r²SCAN run on NaAl26B54 (P6/mmm) finished: energy of formation = -0.05 eV/atom
r²SCAN run on B2CNi2Sc (#139) finished: energy of formation = -0.54 eV/atom
r²SCAN run on C2K2Pt (#164) finished: energy of formation = -0.18 eV/atom
r²SCAN run on BeCo3P2Si2 (#166) finished: energy of formation = -0.34 eV/atom
r²SCAN run on La6Pd16Al7 (Fm-3m) finished: energy of formation = -0.85 eV/atom
r2SCAN+rVV10 run on HfSn2 (#70) finished: energy of formation = -0.32 eV/atom
HSE06+D3 run on CdMg3STe3 (#160) finished: energy of formation = -0.95 eV/atom
r²SCAN run on AlNiPd4Pt8 (#127) finished: energy of formation = -0.24 eV/atom
r²SCAN run on C7Ti8 (#164) finished: energy of formation = -0.93 eV/atom
r²SCAN run on BaNb2O3 (I4/mmm) finished: energy of formation = -2.41 eV/atom
r²SCAN run on Cu2Fe7 (#69) finished: energy of formation = 0.03 eV/atom
r²SCAN run on Ca2FO12Pb3V3 (#176), NSP calculation finished: energy of formation = -2.56 eV/atom
HSE06 run on Mg3Ga3N5 (R-3m) finished: energy of formation = -0.57 eV/atom
r²SCAN run on N4Ta3V (#187) finished: energy of formation = -1.30 eV/atom
r²SCAN run on K16O9 (#139) finished: energy of formation = -1.13 eV/atom
r²SCAN run on AlNbO4 (#152), NSP calculation finished: energy of formation = -2.97 eV/atom